With r2SCAN, we obtain for SrHf2F11 (space group Ibam) an average Sr Bader charge of 1.77 e, an average Hf Bader charge of 2.94 e and an average F Bader charge of -0.70 e.
With r2SCAN, we obtain for Hf4RhAu (space group P4/mmm) a reflectance at 450 nm of 50 %, a reflectance at 550 nm of 53 %, a reflectance at 633 nm of 53 % and a reflectance at 650 nm of 52 %.